Calculated properties

the reaction SiH4* → SiH3* + H* on Si-terminated MnP-type RhSi(011) (axes b < a < c) by RPBE//rev-vdW-DF2 (remark: not checked against measurements) -> reaction energy relative to isolated adsorbed species, without coadsorbate interactions -0.95 eV
amorphous SiO$_2$ surface with an OH density of 4.1 nm⁻², reaction O-H* + SiHCl3 → O-SiHCl2* + HCl (first ligand exchange), cell cross-section 1.45 nm² parallel to the surface by transition-state theory on r2SCAN+rVV10 (remark: this method missed its lab check on barriers; one patch of a glass that a learned potential made) -> log10(rate/s⁻¹) per free site from the gas at 1 Torr, 100 °C -4.2, log10(rate/s⁻¹) per free site from the gas at 1 Torr, 200 °C -3.3, log10(rate/s⁻¹) per free site from the gas at 1 Torr, 300 °C -2.6, log10(rate/s⁻¹) per free site from the gas at 1 Torr, 400 °C -2.2, log10 k$_{ads}$→TS (k in s⁻¹) at 100 °C -0.6, log10 k$_{ads}$→TS (k in s⁻¹) at 200 °C 1.9